At the DD-PBE0 on HSE06 geometries level, C on O's site next to Ga on In's site in bixbyite In2O3 in Ia-3 (charge +3, spin 1/2, on the In site with 6 O at a mean 2.19 Å, about C1 symmetry, nucleus: In with 5 O at 2.06 to 2.17 Å, 3.53 Å from the atom with the most spin) (remark: probably depends on the cell's size; the isotropic part lacks core polarization) shows an indium-115 isotropic HFC constant of 600 MHz and an axial hyperfine parameter b for indium-115 (with A∥ = a + 2b) of 6.65 MHz.

According to DD-PBE0 on HSE06 geometries, the oxygen-vacancy pair (O_P–v_In) in indium monophosphide (charge -1, spin 1/2, about Cs symmetry, nucleus: In with 4 P at 2.53 to 2.60 Å, 6.36 Å from the atom with the most spin, mean of 2 alike) (remark: the isotropic part lacks core polarization) has an indium-115 isotropic HFC constant of 34.7 MHz and an axial hyperfine parameter b for indium-115 (with A∥ = a + 2b) of 4.72 MHz.